HSE12 predicts that the intermetallic V$_3$Mo$_2$Rh(110) surface [#123] (6.4-Å-thick slab) has a calculated band gap of 0.00 eV.

r2SCAN gives the intermetallic La$_3$AuZn$_2$(110) surface [#123] (7.9-Å-thick slab) a calculated band gap of 0.00 eV.

r2SCAN predicts that a (100)-oriented slab of rubidium indium iodide (RbIn$_4$I$_5$) (around 11 Å thick, {310} surface in the parent cubic setting, substitutional Au on the outermost In sites) has a calculated band gap of 1.93 eV.

HSE06 gives a (110)-oriented slab of intermetallic Sr$_2$Ni$_3$ (~9 Å thick) a calculated band gap of 0.00 eV.

PBEsol+D3(BJ) predicts that Sr$_3$Zn$_3$Si$_2$Ge [#155] has a calculated band gap of 0.00 eV.

N12 predicts that the (10-10) facet of platinum aluminum silicide (PtAl$_4$Si) [#166] (3.7-Å-thick slab) has a calculated band gap of 0.00 eV.

HSE06 gives the intermetallic Ti$_3$MoCu$_2$(110) surface [#123] (6.7-Å-thick slab) a calculated band gap of 0.00 eV.

N12-SX predicts that the (10-10) facet of titanium molybdenum carbide (TiMoC$_2$) [#166] (4.4-Å-thick slab) has a calculated band gap of 0.00 eV.

In the lab, NiB (Cmcm) shows a band gap of 0 eV (metallic, no gap). HSE06 predicts that nickel boride (NiB) [#141] has a calculated band gap of 0.00 eV.

HISS+SOC predicts that hafnium titanium zirconium oxide (HfTiZr$_2$O$_2$) [#6] has a calculated band gap of 0.00 eV.

HSE06 predicts that the intermetallic BaSrZn$_2$Sn$_2$(11-20) surface [#164] (6.9-Å-thick slab) has a calculated band gap of 0.00 eV.

HSE06 gives the (110) surface of W3Cr2 [P4/mmm] (6.4 Å film) a calculated band gap of 0.00 eV.

PBEsol gives the (010) surface of Ca2ScBiO6 [P21/c] (11.5 Å film) a calculated band gap of 1.28 eV.

HSE06 gives Ta2Ti2Cu3 [P3m1] a calculated band gap of 0.00 eV.

HSE12 predicts that the (100) facet of barium gallium aluminum telluride (BaGaAlTe$_4$) [#125] (16.8-Å-thick slab) has a calculated band gap of 2.30 eV.

When bulk CoSe2 (pyrite, Pa-3) is measured, the band gap is 0 eV (a metal, no gap). TM predicts that a 2D sheet of cobalt selenide (CoSe$_2$) [#164] (3L) has a calculated band gap of 0.00 eV.